Calculated properties

Crystal	Symmetry	System	Method	Remark	Enthalpy of formation [eV per atom]
lanthanum aluminum scandium oxide (LaAl4ScO9)	Cm, no. 8	-	DFT-PBEsol	-	-3.1
lanthanum aluminum silicide (La2AlSi2)	Immm, no. 71	-	optB86b-vdW	-	-0.7
intermetallic InGa2	I4/mmm, no. 139	-	DFT (r2SCAN)	-	0.1
calcium iridium indium germanide (Ca2Ir4InGe3)	P-4m2, no. 115	-	mBEEF	doubtful: it includes the strain energy of another functional's geometry	-0.6
intermetallic HfRhPtZn	I-4m2, no. 119	-	DFT (r2SCAN)	-	-1.0
ordered Cs0.5Rb0.5O	C2, no. 5	C2 order with 62% unlike pairs	DFT (r2SCAN)	-	-1.2
Mo1 Pt2 Se3 Te3	P3m1, no. 156	-	PET-OMat-S (machine-learned potential)	doubtful: it includes the strain energy of another functional's geometry	-0.3
lead nickel tungstate (Pb2NiWO6)	C2/m, no. 12	-	DFT-PBEsol	-	-1.5